| Formula | Space group | Theory | Remark | Lowest optical-branch frequency at the BZ center (negative for an imaginary mode) [cm^-1] |
|---|---|---|---|---|
| strontium calcium indium nitride (SrCaInN) | Cmcm | GGA-PBEsol | - | 46.63 |
| Mo<sub>3</sub>CrC<sub>2</sub>N<sub>2</sub> | P3m1 | GGA-PBEsol | - | 138.4 |
| Sc<sub>6</sub>RuGa<sub>2</sub> intermetallic | P-62m | PET-OMat-S (machine-learned potential) | - | 74.82 |
| Hf6GaP2 | P-62m | SevenNet-0 (machine-learned potential) | - | 62.48 |
| Hf6CN5 | Cmmm | PET-MAD-S 1.6 (machine-learned potential) | - | 105.5 |
| CaLa2ZrO6 | P21/c | MACE-MPA-0 (machine-learned potential) | - | 61.34 |
| SrYAu2Zn2 | P-3m1 | GGA-PBEsol | - | 62.06 |
| magnesium gold gallium selenide (Mg<sub>2</sub>AuGaSe<sub>4</sub>) | I-42m | GGA-PBEsol | - | 18.91 |
| ordered LaTe<sub>0.75</sub>S<sub>0.25</sub> | R-3m | PET-OMat-S (machine-learned potential) | - | 56.25 |
| Ti<sub>3</sub>Ir<sub>2</sub>NiGa<sub>3</sub> intermetallic | P-62m | MACE-MPA-0 (machine-learned potential) | - | 66.64 |
| RuCo4Ni3 | Pmm2 | GGA-PBEsol | - | 83.95 |
| potassium lithium mercury fluoride (KLiHgF<sub>6</sub>) | P312 | vdW-DF-cx | - | 56.03 |
| ruthenium niobium oxide (RuNbO<sub>4</sub>) | P-42<sub>1</sub>m | MACE-MPA-0 (machine-learned potential) | - | 104.9 |
| MnCo2Ga3 | P4/mmm | PET-OMat-S (machine-learned potential) | - | 101.7 |
| Mg4PdAu2 | R-3m | PET-OMAD-S (machine-learned potential) | - | 59.19 |
| NbNi<sub>4</sub>Al<sub>5</sub> intermetallic | P4/mmm | MACE-MPA-0 (machine-learned potential) | - | 86.35 |
| Pd<sub>4</sub>CuAl<sub>3</sub> intermetallic | P4/mmm | GGA-PBEsol | - | 77.86 |
| molybdenum cobalt nickel silicide (Mo<sub>2</sub>CoNiSi<sub>2</sub>) | R3m | PET-OMat-S (machine-learned potential) | - | 89.53 |
| ScZrRuAg | P4mm | PET-OMat-S (machine-learned potential) | - | 93.59 |
| Sc<sub>2</sub>MnRh<sub>3</sub> intermetallic | Cmmm | MACE-MPA-0 (machine-learned potential) | - | 111.7 |
| PtAu3In2 | C2/m | PET-OMAD-S (machine-learned potential) | doubtful: it relaxed to a cell whose proportions differ from the given one's by over 8% | 32.61 |
| tantalum manganese sulfide (TaMn<sub>2</sub>S<sub>6</sub>) | C2/m | rVV10 | - | 30.95 |
| MoNi<sub>3</sub> intermetallic | P6<sub>3</sub>/mmc | GGA-PBEsol | - | 130.3 |
| Y<sub>3</sub>Au<sub>2</sub>Ga intermetallic | P4/mmm | PET-OMat-S (machine-learned potential) | - | 45.96 |